## diamond-cubic Ge (space group Fd-3m), N on Ge's site next to Sn on Ge's site, in its lowest form at each charge
DD-r2SCAN results
lowest principal value of the elastic dipole (positive if it expands the crystal) (charge -1, Fermi level at the valence band top): -10.6 eV
middle principal value of the elastic dipole (positive if it expands the crystal) (charge -1, Fermi level at the valence band top): -9.6 eV
highest principal value of the elastic dipole (positive if it expands the crystal) (charge -1, Fermi level at the valence band top): 7.6 eV

## wurtzite GaN, nearest-neighbor Sn_Ga–N_i pair, lowest-energy configuration for each charge state
DD-r2SCAN results
remark: the pair may not be bound; not checked against measurements
lowest principal value of the elastic dipole (positive if it expands the crystal) (charge +2, Fermi level at the valence band top): 17.4 eV
middle principal value of the elastic dipole (positive if it expands the crystal) (charge +2, Fermi level at the valence band top): 26.0 eV
highest principal value of the elastic dipole (positive if it expands the crystal) (charge +2, Fermi level at the valence band top): 34.1 eV

## hexagonal La2O3 (space group P-3m1), Al on La's site next to Ge on La's site, in its lowest form at each charge
HSE06 results
remark: depends on the cell's size; not checked against measurements
lowest principal value of the elastic dipole (positive if it expands the crystal) (charge -3, Fermi level at the valence band top): 3.3 eV
middle principal value of the elastic dipole (positive if it expands the crystal) (charge -3, Fermi level at the valence band top): 13.2 eV
highest principal value of the elastic dipole (positive if it expands the crystal) (charge -3, Fermi level at the valence band top): 13.7 eV

## o-HfO2 (space group #29), nearest-neighbor Sc_Hf–Si_Hf pair, lowest-energy configuration for each charge state
HSE06 results
remark: the supercell may bias an open shell's anisotropy; not checked against measurements
lowest principal value of the elastic dipole (positive if it expands the crystal) (charge -2, Fermi level at the valence band top): 2.5 eV
middle principal value of the elastic dipole (positive if it expands the crystal) (charge -2, Fermi level at the valence band top): 7.1 eV
highest principal value of the elastic dipole (positive if it expands the crystal) (charge -2, Fermi level at the valence band top): 10.5 eV

## 4H-SiC (space group #186), nearest-neighbor B_Si–Ga_Si pair, lowest-energy configuration for each charge state
r2SCAN results
remark: the pair may not be bound; not checked against measurements
lowest principal value of the elastic dipole (positive if it expands the crystal) (charge -2, Fermi level at the valence band top): -5.7 eV
middle principal value of the elastic dipole (positive if it expands the crystal) (charge -2, Fermi level at the valence band top): -4.6 eV
highest principal value of the elastic dipole (positive if it expands the crystal) (charge -2, Fermi level at the valence band top): 3.4 eV

## monoclinic ZrO2 (space group #14), nearest-neighbor F_O–Ti_Zr pair, lowest-energy configuration for each charge state
r2SCAN results
remark: not checked against measurements
lowest principal value of the elastic dipole (positive if it expands the crystal) (charge +1, Fermi level at the valence band top): -11.8 eV
middle principal value of the elastic dipole (positive if it expands the crystal) (charge +1, Fermi level at the valence band top): -5.1 eV
highest principal value of the elastic dipole (positive if it expands the crystal) (charge +1, Fermi level at the valence band top): -4.2 eV

## wurtzite ZnO (space group #186), nearest-neighbor N_O–Li_i pair, lowest-energy configuration for each charge state
HSE06 results
remark: not checked against measurements
lowest principal value of the elastic dipole (positive if it expands the crystal) (charge +1, Fermi level at the valence band top): 4.4 eV
middle principal value of the elastic dipole (positive if it expands the crystal) (charge +1, Fermi level at the valence band top): 8.1 eV
highest principal value of the elastic dipole (positive if it expands the crystal) (charge +1, Fermi level at the valence band top): 8.2 eV

## wurtzite AlN, nearest-neighbor Ca_Al–H_i pair, lowest-energy configuration for each charge state
DD-r2SCAN results
remark: not checked against measurements
lowest principal value of the elastic dipole (positive if it expands the crystal) (charge +1, Fermi level at the valence band top): 16.8 eV
middle principal value of the elastic dipole (positive if it expands the crystal) (charge +1, Fermi level at the valence band top): 17.2 eV
highest principal value of the elastic dipole (positive if it expands the crystal) (charge +1, Fermi level at the valence band top): 22.6 eV